With HSE06, we obtain for SrAg₂GaGe (space group Imm2) a density of states within about 0.2 eV of the Fermi level of 0.333 states/eV per atom.
Calculations on Nd2PSb (space group P4/mmm) (on the lattice of La2PSb) with HSE06 yield a net moment of 1.50 μB/atom.